Computed values

HSE gives MgSc5Pt4 in P4/mmm (remark: doubtful) a D(E) averaged from about 0.2 eV below to about 0.2 eV above E_F of 0.498 states/eV per atom.
HSE gives the (010) face of yttrium zirconium antimonide Y5ZrSb6 in C2/m, No. 12 (19.3 Å film) a D(E) averaged from about 0.2 eV below to about 0.2 eV above E_F of 0.220 states/eV per atom.
GGA-PBEsol predicts that a (110) surface slab of intermetallic La3Zn2Al (about 13 Å thick, with In for the outermost Al) has a D(E) averaged from about 0.2 eV below to about 0.2 eV above E_F of 0.871 states/eV per atom.
HSE gives intermetallic Fe3Co in P4/nmm, No. 129 a D(E) averaged from about 0.2 eV below to about 0.2 eV above E_F of 0.312 states/eV per atom, a spin polarization near the Fermi level of -32.24 % and a maximum spin magnetic moment on a single atom of 3.126 Bohr magnetons.